First-principles data

CSi3 (R3m), (11-20) surface, 8.3 Å film by DFT-PBEsol → surface energy γ 1.0 J m-2
InGaZnO4 (R3m), (11-20) surface, 6.7 Å film by HSE06+D3(BJ)-ATM → ionisation energy 7.3 eV
BiSb3Te6 (Pm) by PET-MAD-S 1.6+D3(BJ) (machine-learned potential) (remark: without LO-TO splitting) → highest Γ-point phonon frequency 175 cm-1
cubic CoSbS (P2_13), (001)-oriented surface, 8.8 Å film by DFT-PBE → electron affinity χ 4.6 eV
monoclinic W4SSe7 (Cm) by rev-vdW-DF2 → enthalpy of formation -0.6 eV atom⁻¹
tetragonal NbP (I4_1md), (110)-oriented surface, 5.9 Å film by DFT-PBE → work function Φ 3.8 eV
TaSiC2 (R3m), (11-20) surface, 9.6 Å film by SevenNet-l3i5 (machine-learned potential) → surface energy γ 1.8 J m-2
hexagonal La2O3, neutral lanthanum self-interstitial, 30-atom cell, La-rich by DFT-PBEsol → ΔE_f 4.7 eV
orthorhombic NiPtSi2 (Pmn2_1), (100)-oriented surface, 7.0 Å film by DFT-PBEsol → work function Φ 4.9 eV
fcc Hf, neutral interstitial hydrogen atom, 27-atom cell by DFT-PBE → density of states N(E) averaged over approximately E_F ± 0.4 eV 1.347 states/eV per atom
cubic FeMn (Pm-3m), (110)-oriented surface, 7.8 Å film by DFT (LDA) (remark: doubtful) → density of states N(E) averaged over approximately E_F ± 0.2 eV 1.458 states/eV per atom, spin polarization ratio near the Fermi energy 24.55 %, maximum local spin moment 2.582 μ_B
tetragonal Mg2TeSe (P-4m2), bromine substituting for tellurium, 1 in 8 by DFT-PBE (remark: doubtful: the cells may be in different spin or electronic states, so their differences needn't come from the stated change) → calculated widest gap in the density of states around E_F 1.654 eV